According to LAK on r²SCAN geometries, a Zn atom (bonded to 4 O; 2.67 Å from the defect) at interstitial H (charge -1; as a hydroxyl; nearest metals Ga at 2.5 Å, Zn at 2.6 Å, Ga at 2.7 Å, Zn at 2.7 Å and Zn at 2.7 Å) in a-GaZnO (Ga:Zn = 1:2) (remark: such values missed their lab check; a learned potential made the glass; metals trap two of the electrons, and in HSE06 such forms are almost never as stable as charge +1) has a quadrupole coupling C_Q of ⁶⁷Zn of 26.6 MHz.
According to r2SCAN meta-GGA, a Zn atom (bonded to 5 O at 1.97 to 2.33 Å) in amorphous In-Zn oxide (In:Zn = 1:5) (defect-free, quenched sample 3) (remark: such values missed their lab check; a learned potential made the glass) has a quadrupole coupling C_Q of ⁶⁷Zn of 32.4 MHz and a field-gradient asymmetry η of 0.31.